DFT results

Copper substituting for titanium (CuTi) in anatase (TiO2) (charge -2, spin 1/2, about C2v symmetry, nucleus: Ti with 6 O at 1.83 to 2.02 Å, 2.99 Å from the atom with the most spin, mean of 4 alike) was studied in DD-PBE0 on HSE06 geometries (remark: not checked against measurements), where its CQ(⁴⁷Ti) equals -12.8 MHz.